Computed values

1. La<sub>6</sub>Bi<sub>3</sub>As<sub>2</sub>Te (C2/m): r²SCAN+rVV10 elastic tensor component C<sub>11</sub> 139 GPa, elastic tensor component C<sub>12</sub> 20.0 GPa, elastic tensor component C<sub>13</sub> 23.3 GPa, elastic tensor component C<sub>22</sub> 104 GPa, elastic tensor component C<sub>23</sub> 56.9 GPa, elastic tensor component C<sub>33</sub> 100 GPa
2. CdIn<sub>4</sub>As<sub>4</sub>S (R3m): r²SCAN+rVV10 elastic tensor component C<sub>11</sub> 102 GPa, elastic tensor component C<sub>12</sub> 42.3 GPa, elastic tensor component C<sub>13</sub> 35.8 GPa, elastic tensor component C<sub>33</sub> 107 GPa, elastic tensor component C<sub>44</sub> 22.1 GPa, elastic tensor component C<sub>14</sub> -9.1 GPa
3. FeCo<sub>4</sub>Ni<sub>8</sub> (C2/m): DFT (r2SCAN) elastic tensor component C<sub>44</sub> 162 GPa, elastic tensor component C<sub>55</sub> 92.0 GPa, elastic tensor component C<sub>66</sub> 154 GPa, elastic tensor component C<sub>15</sub> 31.5 GPa, elastic tensor component C<sub>25</sub> 5.7 GPa, elastic tensor component C<sub>35</sub> -40.3 GPa
4. RhIr<sub>3</sub>Si<sub>4</sub> (Pm): DFT (r2SCAN) elastic tensor component C<sub>44</sub> 134 GPa, elastic tensor component C<sub>55</sub> 121 GPa, elastic tensor component C<sub>66</sub> 103 GPa, elastic tensor component C<sub>15</sub> 0.7 GPa, elastic tensor component C<sub>25</sub> -0.3 GPa, elastic tensor component C<sub>35</sub> 0.5 GPa